Computed values

formula	symmetry	functional	average DOS within approximately ±0.2 eV of the Fermi level [states/eV per atom]	spin polarisation of the electronic states near the Fermi level [%]	maximum local spin moment [μB]
PdNi4	I4/m	HSE06	0.392	-43.16	0.953